Calculated properties

We ran r²SCAN+rVV10 on monoclinic Rb<sub>2</sub>AuCdO (P2<sub>1</sub>/m, No. 11) and found that its Rb 4p orbital occupancy per atom is 6.0, its E<sub>F</sub>-referenced center of mass of the occupied Rb 4p partial DOS is -12.02 eV, its Au 5d orbital occupancy per atom is 9.9, its E<sub>F</sub>-referenced center of mass of the occupied Au 5d partial DOS is -4.24 eV, its Cd 4d orbital occupancy per atom is 9.9 and its E<sub>F</sub>-referenced center of mass of the occupied Cd 4d partial DOS is -8.81 eV.